1. ThO2 (space group Fm-3m), (110) surface, ending in ThO2 over ThO2, from the bulk band edges: DFT-HSE06 ionization potential (IP) 5.67 eV